Task: estimate the PBEsol on HSE06 geometries result for the mean line of the regular As atoms inside the GaAs in a stack of pseudomorphic AlAs on GaAs(001) (remark: one small model of the interface).
Answer: standard deviation over atoms of the initial-state As 3d shift 0.01 eV